Calculated properties

crystal, space group, functional, Young modulus [GPa]
Hf1 Nb2 Si1, I4̄, r2SCAN meta-GGA, 201